Calculated properties

r²SCAN predicts that HfTiN (hafnium titanium nitride) in Cmmm, no. 65 has a shear modulus μ of 114 GPa, a Young's modulus (Y) of 289 GPa, a Poisson ratio (ν) of 0.27, a density of 9.64 g cm⁻³, a bulk modulus under hydrostatic loading of 207 GPa and an elastic anisotropy (universal index) of 1.3.